Computed values

We ran PBE0-D3(BJ) on the gas-phase reaction SbH2(tBu) → SbH2 + tBu and found that its length of the Sb-C bond to the dissociating ligand before dissociation is 2.198 Å, its total bond order to the leaving ligand (Wiberg-Mayer analysis) is 0.90, its relaxed force constant of the dissociating bond is 174 N/m, its q_Bader(LG), reactant (LG = leaving group) is -0.28 e and its electronic dissociation energy with fragments kept at their geometries in the reactant is 238 kJ/mol. We ran PBE0-D3(BJ) on the gas-phase reaction SbMe2Et → SbMe2 + Et and found that its length of the Sb-C bond to the dissociating ligand before dissociation is 2.167 Å, its total bond order to the leaving ligand (Wiberg-Mayer analysis) is 0.93, its relaxed force constant of the dissociating bond is 200 N/m, its q_Bader(LG), reactant (LG = leaving group) is -0.34 e and its electronic dissociation energy with fragments kept at their geometries in the reactant is 271 kJ/mol. When the gas-phase reaction SbEt2 → SbEt + Et is calculated with PBE0-D3(BJ), the length of the Sb-C bond to the dissociating ligand before dissociation is 2.174 Å, the total bond order to the leaving ligand (Wiberg-Mayer analysis) is 0.95, the relaxed force constant of the dissociating bond is 190 N/m, the q_Bader(LG), reactant (LG = leaving group) is -0.33 e and the electronic dissociation energy with fragments kept at their geometries in the reactant is 251 kJ/mol. When the gas-phase reaction SbMe2 → SbMe + Me is calculated with PBE0-D3(BJ), the length of the Sb-C bond to the dissociating ligand before dissociation is 2.160 Å, the total bond order to the leaving ligand (Wiberg-Mayer analysis) is 0.97, the relaxed force constant of the dissociating bond is 205 N/m, the q_Bader(LG), reactant (LG = leaving group) is -0.35 e and the electronic dissociation energy with fragments kept at their geometries in the reactant is 269 kJ/mol. We ran PBE0-D3(BJ) on the gas-phase reaction Sb(iBu)3 → Sb(iBu)2 + iBu and found that its length of the Sb-C bond to the dissociating ligand before dissociation is 2.180 Å, its total bond order to the leaving ligand (Wiberg-Mayer analysis) is 0.92, its relaxed force constant of the dissociating bond is 190 N/m, its q_Bader(LG), reactant (LG = leaving group) is -0.34 e and its electronic dissociation energy with fragments kept at their geometries in the reactant is 279 kJ/mol. When the gas-phase reaction SbH2(iBu) → SbH2 + iBu is calculated with PBE0-D3(BJ), the length of the Sb-C bond to the dissociating ligand before dissociation is 2.173 Å, the total bond order to the leaving ligand (Wiberg-Mayer analysis) is 0.95, the relaxed force constant of the dissociating bond is 194 N/m, the q_Bader(LG), reactant (LG = leaving group) is -0.30 e and the electronic dissociation energy with fragments kept at their geometries in the reactant is 268 kJ/mol.